Computed values

transition-state theory on r2SCAN+rVV10 gives the reaction Mo(CO)6 → MoC6O6* (in which its C bonds to the surface's O) on pristine amorphous HfO2 (1.19 nm² slab cell, gas phase at 10 Pa) (remark: this method missed its lab check on sticking probabilities; one patch of a glass that a learned potential made; the product can fall back, so it assumes a further step that takes 1 s) a lg(r_net / s⁻¹) per site, competing pathways excluded, T = 150 °C of 0.4, a lg(r_net / s⁻¹) per site, competing pathways excluded, T = 250 °C of -2.5, a lg(r_net / s⁻¹) per site, competing pathways excluded, T = 350 °C of -4.4 and a lg(r_net / s⁻¹) per site, competing pathways excluded, T = 450 °C of -5.8.

transition-state theory on r2SCAN+rVV10 gives the reaction ZrCp(NMe2)3 → Zr(C5H5)(NMe2)2* + NMe2* (ZrCp(NMe2)3 = (cyclopentadienyl)tris(dimethylamido)zirconium) at a full inhibitor layer of butanethiol (bound by BuSH → C4H9S* + ½ H2; 5.6 per nm²) on clean TiN(100) surface (1.78 nm² slab cell, gas phase at 10 Pa) (remark: not checked against measurements; a surface atom is drawn up, over an unknown barrier; from a constrained structure, not a true saddle; its electronic state is in doubt; the final products' energy is unknown; the inhibitors move aside, over an unknown barrier; the reference layer relaxed to a lower form; with estimated vibrations) a lg(r_net / s⁻¹) per site, competing pathways excluded, T = 150 °C of -71.3, a lg(r_net / s⁻¹) per site, competing pathways excluded, T = 250 °C of -59.0 and a lg(r_net / s⁻¹) per site, competing pathways excluded, T = 350 °C of -50.7.